Calculated properties

At the r²SCAN level, RhNbTi2 [P4/mmm] shows a magnetic moment of 0.0 μB per atom.

According to r²SCAN, Ni2ScSi [P6_3/mmc] has a magnetic moment of 0.0 μB per atom.

According to PBE, Pr2SnS5 [Pbam] (remark: 4f moments left out) has a magnetic moment of 0.0 μB per atom.

At the r²SCAN level, FeLa3Sb6 [Cmme] shows a magnetic moment of 0.0 μB per atom.

At the r2SCAN+U level, FeMgLiO3 [Imm2] shows a magnetic moment of 0.0 μB per atom.

At the r²SCAN level, Al2GaMn4Ta [I4/mmm] shows a magnetic moment of 1.5 μB per atom.

At the r²SCAN level, PdNiCo2Mn4 [P4/mmm] shows a magnetic moment of 2.3 μB per atom.

According to r²SCAN, AgCsCl3 [I4/mcm] has a magnetic moment of 0.0 μB per atom.

At the PBE level, LiAu2As [C2] shows a magnetic moment of 0.0 μB per atom.

According to PBE, Hf3GeO8 [I-42m] has a magnetic moment of 0.0 μB per atom.

At the PBE level, CePtSb [P63mc] shows a magnetic moment of 0.3 μB per atom.

At the r²SCAN level, KAgF3 (potassium trifluoroargentate(II)) [I4/mcm] shows a magnetic moment of 0.0 μB per atom.

At the r2SCAN+rVV10 level, SnO2 [Pnma] shows a magnetic moment of 0.0 μB per atom.

According to r²SCAN, Al4RbCs3Cl16 [Pmn2_1] has a magnetic moment of 0.0 μB per atom.

At the PBE level, Cs2FeO4 (cesium ferrate) [P2_1/m] shows a magnetic moment of 0.0 μB per atom.

At the r2SCAN+rVV10 level, BaZrF6 [Cmme] shows a magnetic moment of 0.0 μB per atom.